CsAlSiO$_4$ (space group P1, #1)
functional: SevenNet-l3i5 (machine-learned potential)
shear modulus (Hill average): 28.82 GPa
Young's modulus (Hill average): 71.92 GPa
highest zone-centre vibration of the computed cell: 1139 cm⁻¹
energy relative to the Pna21 order: 55.28 meV/atom
Poisson's ratio (Hill average): 0.248
longitudinal speed of sound in a polycrystal: 4.935 km/s

Mg$_2$Cd$_2$SeTe$_3$ (space group R3m, #160)
functional: PET-MAD-S 1.6 (machine-learned potential)
shear modulus (Hill average): 13.13 GPa
Young's modulus (Hill average): 35.36 GPa
elastic constant C11: 59.45 GPa
elastic constant C12: 28.94 GPa
elastic constant C13: 26.14 GPa
elastic constant C33: 65.02 GPa

Al$_2$NP (space group P3m1, #156)
functional: PET-OMat-S (machine-learned potential)
shear modulus (Hill average): 48.37 GPa
Young's modulus (Hill average): 125.8 GPa
elastic constant C11: 161.4 GPa
elastic constant C12: 59.49 GPa
elastic constant C13: 76.09 GPa
elastic constant C33: 215.6 GPa

Li$_2$Mg$_2$CO (space group R3m, #160)
functional: MACE-MPA-0+D3(BJ) (machine-learned potential)
shear modulus (Hill average): 67.98 GPa
Young's modulus (Hill average): 163.6 GPa
elastic constant C11: 189.4 GPa
elastic constant C12: 49.38 GPa
elastic constant C13: 55.70 GPa
elastic constant C33: 135.3 GPa

wurtzite GaN (space group P6$_3$mc, #186)
functional: DFT (LDA)
shear modulus (Hill average): 113.2 GPa
Young's modulus (Hill average): 286.6 GPa
elastic constant C11: 367.4 GPa
elastic constant C12: 139.3 GPa
elastic constant C13: 101.7 GPa
experiment: shear modulus 121 GPa (hexagonal, Voigt average of measured single-crystal stiffnesses), Young's modulus 287 GPa (wurtzite), C11 390 GPa (wurtzite, single crystal, bulk), C12 145 GPa (wurtzite, single crystal, bulk), C13 106 GPa (wurtzite, single crystal, bulk)

Hf$_2$SnSiO$_8$ (space group I-4m2, #119)
functional: SevenNet-l3i5 (machine-learned potential)
shear modulus (Hill average): 67.75 GPa
Young's modulus (Hill average): 182.2 GPa
elastic constant C11: 330.8 GPa
elastic constant C12: 89.48 GPa
elastic constant C13: 130.2 GPa
elastic constant C33: 421.7 GPa

LuCoNiO$_4$ (space group R3m, #160)
functional: PET-OMat-S (machine-learned potential)
shear modulus (Hill average): 49.63 GPa
Young's modulus (Hill average): 133.2 GPa
elastic constant C11: 194.3 GPa
elastic constant C12: 116.0 GPa
elastic constant C13: 107.7 GPa
elastic constant C33: 213.4 GPa

CdNi$_3$O$_4$ (space group Pm-3m, #221)
functional: CHGNet 0.3.0 (machine-learned potential)
shear modulus (Hill average): 53.25 GPa
Young's modulus (Hill average): 146.3 GPa
elastic constant C11: 289.5 GPa
elastic constant C12: 143.8 GPa
elastic constant C44: 43.08 GPa
Poisson's ratio (Hill average): 0.373